Calculations on the gas-phase electron-impact dissociative ionization Mo(C2H4)(CO)5 + e⁻ → CO⁺ + Mo(C2H4)(CO)4 + 2e⁻ with ωB97M-V//ωB97X-D3(BJ) (remark: not checked against measurements) yield an Eth (thermochemical, 0 K) of 15.61 eV.
Calculations on the O-Ge pair (O_N–Ge_Al) in wurtzite aluminium nitride (charge 0) with DFT-r2SCAN (remark: such values missed their lab check) yield an initial-state chemical shift of the nitrogen 1s binding energy for one atom 2.7 Å from the centre of the defect, referenced to the perfect lattice of 0.31 eV, an initial-state chemical shift of the nitrogen 1s binding energy for one atom 2.8 Å from the centre of the defect, referenced to the perfect lattice of 0.28 eV, a nitrogen 1s initial-state core-level shift (CLS) in binding energy with respect to the pristine crystal, for the one atom with the lower value among 2 inequivalent types 2.9 Å from the center of the defect of 0.12 eV, an initial-state N 1s core-level binding energy shift relative to the pristine crystal for an atom 2.9 Å from the defect center (higher value of 2 inequivalent site types at that distance) of 0.24 eV, an initial-state chemical shift of the nitrogen 1s binding energy for one atom 3.4 Å from the centre of the defect, referenced to the perfect lattice of -0.13 eV and an initial-state chemical shift of the nitrogen 1s binding energy for one atom 3.5 Å from the centre of the defect, referenced to the perfect lattice of -0.13 eV.
Calculations on an isolated neutral Mg–K atom pair (lowest electronic state found, positive if the K end is positive) with scalar-relativistic r2SCAN yield a permanent dipole moment (PDM) at R = 0.4 Å of 0.75 D, a permanent dipole moment (PDM) at R = 0.45 Å of 0.15 D, a permanent dipole moment (PDM) at R = 0.5 Å of -0.42 D, a permanent dipole moment (PDM) at R = 0.6 Å of -0.23 D, a permanent dipole moment (PDM) at R = 0.7 Å of 3.24 D and a permanent dipole moment (PDM) at R = 0.8 Å of 3.41 D.
With rev-vdW-DF2, we obtain for the band of the O-H stretch of weakly hydrogen-bonded OH bonded to Si (one mode per cell) at the reacting site before the step O-H* + GaMe3 → O-GaMe2* + CH4 on α-cristobalite SiO2(101) surface with 4.9 single silanol groups per nm² (1.6 nm² cell) a mean internuclear distance r of the bonds taking part in the stretch of 0.981 angstrom.